Computed values

| Crystal | Symmetry | Theory | Remark | Result |
|---|---|---|---|---|
| Pd-Cu-Sn compound Pd2CuSn4 | R-3m | DFT (LDA) | - | DOS within ~0.2 eV of EF 0.360 states/eV per atom |
| CsO4I | F-43m | DFT-PBEsol | without LO-TO splitting | maximum zone-center phonon frequency (no LO-TO splitting) 824 1/cm |
| Pd-Sn compound PdSn | P63/mmc | PBEsol+DMFT | - | largest persistent d-electron local moment in the paramagnet 0.017 μ_B; maximum equal-time d-shell moment 0.710 μ_B; quasiparticle mass enhancement factor m*/mb 1.016 |
| SnGe4Se2Te3 | Cm | TASK | - | calculated lowest direct bandgap 0.371 eV |